DFT results

formula  case  functional  remark  mean Bader charge of the cations in cation layer 1, counted inward from the surface and averaged over the two faces [e]  mean Bader charge of the cations in cation layer 2, counted inward from the surface and averaged over the two faces [e]  mean Bader charge of the cations in cation layer 3, counted inward from the surface and averaged over the two faces [e]
unsupported (001) nanosheet comprising 6 cationic layers of m-HfO2 (P21/c)  2 × (O → 2 F) per face per cell, cell area 26 Å²  r2SCAN+rVV10  not checked against measurements  2.74  2.65  2.65